methylated amorphous SiO2 (a model of SiOCH), with 2.8 Si-CH3 and 1.4 OH per nm², benzotriazole adsorbed, 1.45 nm² cell by r2SCAN+rVV10 (remark: one patch of a glass that a learned potential made; the slab may have a lower form) -> shortest distance from the molecule's N to the surface's H 1.69 Å, shortest distance from the molecule's H to the surface's O 1.96 Å, net Bader charge of the adsorbed molecule 0.05 e